## zinc-blende GaP, sulfur substituting for phosphorus (S(P)), defect charge of +1
HSE06 hybrid DFT results
onsite force constant Φii of the sulfur atom along any direction: 8.3 eV/Å²